one Al atom on free-standing monolayer 1H-MoSe2 with two Se vacancies, one in each face and as close as they can be, at its deepest site by r²SCAN+rVV10 -> absolute out-of-plane displacement from the sheet mid-plane 1.60 Å, Al Bader charge 1.24 e, Al magnetic moment (Hirshfeld) 0.10 μB, net magnetic moment (spin) 1 μB, r_min(Al–Mo) 2.45 Å
single Nb adatom on a free-standing pristine GaSe monolayer, relaxed adsorption geometry by r²SCAN+rVV10 (remark: this method missed its lab check) -> absolute out-of-plane displacement from the sheet mid-plane 4.22 Å
defect-free freestanding 1H-WS₂ monolayer with one N atom on it, at its deepest site by r²SCAN+rVV10 (remark: a lower state that displaces an atom of the sheet isn't counted) -> distance from the centre plane of the sheet 0.00 Å, Bader charge q on the N atom -1.06 e, magnetic moment in the PAW sphere of N 0.51 μB, nearest-neighbour N(guest)–W(sheet) separation 1.97 Å, largest shift in position of a sheet atom 0.14 Å, net spin moment 1 μB
one Ru atom on free-standing pristine monolayer 1H-MoS2, at 2% biaxial tension, where it lands by r²SCAN+rVV10 (remark: this method missed its lab check) -> absolute out-of-plane displacement from the sheet mid-plane 2.66 Å
single scandium adatom on suspended monolayer PtS₂ (1T polytype) without defects, relaxed adsorption geometry by r²SCAN+rVV10 (remark: this method missed its lab check) -> absolute out-of-plane displacement from the sheet mid-plane 1.55 Å
single-atom Ti on a suspended graphene sheet with a 4N-substituted divacancy rim, at the energy maximum along the penetration reaction coordinate by r²SCAN+rVV10 -> absolute out-of-plane displacement from the sheet mid-plane 0.00 Å, Ti Bader charge 1.70 e, r_min(Ti–N) 1.96 Å, deformation energy of the sheet 0.78 eV
one Pb atom on free-standing monolayer h-BN with a six-atom hole (one ring) whose 6 rim atoms each carry one H, at the transition state for passing through by r²SCAN+rVV10 -> absolute out-of-plane displacement from the sheet mid-plane 0.10 Å, Pb Bader charge 0.28 e, Pb magnetic moment (Hirshfeld) 0.00 μB, net magnetic moment (spin) 0 μB, r_min(Pb–H) 2.10 Å, r_min(Pb–N) 2.63 Å
single bismuth adatom on suspended monolayer SnS₂ (1T polytype) without defects, at the energy maximum along the penetration reaction coordinate by r²SCAN+rVV10 -> absolute out-of-plane displacement from the sheet mid-plane 0.04 Å, Bi Bader charge 0.68 e, r_min(Bi–S) 2.77 Å, r_min(Bi–Sn) 2.87 Å, deformation energy of the sheet 4.41 eV
one Mg atom on a free-standing trigonal-prismatic (1H) MoSe₂ monolayer with two adjacent Se top-bottom pairs missing, relaxed adsorption geometry by r²SCAN+rVV10 (remark: this method missed its lab check) -> absolute out-of-plane displacement from the sheet mid-plane 1.69 Å
one niobium atom on a suspended hexagonal BN single layer with a four-atom nanopore centred on a missing B site, its three neighbours also missing, relaxed adsorption geometry by r²SCAN+rVV10 (remark: this method missed its lab check) -> absolute out-of-plane displacement from the sheet mid-plane 0.00 Å
one S atom on free-standing graphene with a six-atom hole (one ring) whose 6 rim atoms are replaced by N, where it lands by r²SCAN+rVV10 -> distance from the centre plane of the sheet 0.02 Å, Bader charge q on the S atom 0.56 e, magnetic moment in the PAW sphere of S 0.52 μB, nearest-neighbour S(guest)–N(sheet) separation 1.72 Å, largest shift in position of a sheet atom 0.05 Å
Sn single atom on pristine 2D hexagonal bilayer SiO₂, free-standing, relaxed adsorption geometry by r²SCAN+rVV10 (remark: this method missed its lab check) -> absolute out-of-plane displacement from the sheet mid-plane 4.90 Å